We ran r²SCAN on Li4Fe6O11 (C2) and found that its maximum atomic magnetic moment μ_max is 3.52 μ_B, its magnetization is 0.00 T and its energy advantage of parallel spin alignment over the best alternative arrangement is -438.1 meV per magnetic atom.

We ran r²SCAN on Mn2Ir4ZnGa (P4/mmm) and found that its maximum atomic magnetic moment μ_max is 3.69 μ_B, its magnetization is 0.00 T, its absolute DOS spin polarization at E_F is 0.0 % and its energy advantage of parallel spin alignment over the best alternative arrangement is -95 meV per magnetic atom.